gaseous PtCp2⁺, doublet, cation of: bis(cyclopentadienyl)platinum by ωB97X-D3(BJ) → min. Pt-C distance (centre to ligand) 2.218 Å, longest center-to-ligand Pt–C distance 2.305 Å, angle at Pt between the Cp ring centers 180 °